First-principles data

With r2SCAN, we obtain for Sc5 Te8 (C2/m, #12) a shear modulus of 18 GPa and a Young's modulus of 47 GPa.

Calculations on B2 C2 Mg1 (Ibam, #72) with r2SCAN yield a magnetic moment of 0.00 μB/atom.